Calculations on AgAl$_3$Ca (I4mm) with r2SCAN meta-GGA yield a Ca 3d partial density of states at the Fermi level per eV per Ca atom of 0.32, an Ag 4d partial density of states at the Fermi level per eV per Ag atom of 0.056 and an Al 3p partial density of states at the Fermi level per eV per Al atom of 0.41.